Computed values

formula, symmetry, case, functional, remark, largest spin moment on one atom [μB]
Na2AuCoO4 (010), "Amm2, #38", film 7.2 angstroms in thickness, HISS, not the ground state, 1.784